DFT results

With HSE, we obtain for a chemically disordered alloy of Be₀.₅Zn₀.₅SiN₂ (Pna2₁) a calculated Eg of 6.02 eV.